Th5Bi3 (P63/mcm); DFT (PBEsol); theoretical band-gap energy: 0.00 eV
La2ScIn9 (P-3m1); SevenNet-l3i5 (machine-learned potential); minimum optical phonon frequency ω_min at the Γ point (imaginary modes negative): 33.67 1/cm
Zr3HfO8 (P4/mmm), at 4.5 GPa; DFT-LDA; average electron effective mass: 0.73 m_e
alpha-AlF3 (R-3c); HSE06@PBE; theoretical band-gap energy: 9.92 eV; vs expt.: band gap = 11.0 eV (approximate value)
Co3Pt2Ni3 (Pm), +4.5% uniaxial strain along [010]; DFT (PBEsol); theoretical band-gap energy: 0.00 eV
L12 Ni3Mn (Pm-3m); DFT (PBE); magnetic moment: 1.18 μB per atom; vs expt.: saturation moment per atom = 1.02 μB (atomically ordered)
KAgF2 (P-3m1); DFT (PBEsol); heat of formation: -1.70 eV per atom
Ga (C2/c); DFT (PBE); electronic density of states near the Fermi level (within about 0.2 eV): 0.365 states/eV per atom; total-energy difference E − E_I-43d: -3.69 meV/atom
KNa2Fe2F7 (I4/mmm); PBE+U; lattice parameter a: 4.207 Å; lattice constant c: 19.67 Å
GaInN2 (P3m1); optB88-vdW; cell volume per atom: 14.1 Å³/atom
YNbSe6, isolated sheet; r2SCAN meta-GGA (remark: doubtful: it includes the strain energy of another functional's geometry); heat of formation: -0.97 eV per atom
ZrCl4 (P2/c); r²SCAN+D3(BJ) (remark: doubtful); average electron effective mass: 3.11 m_e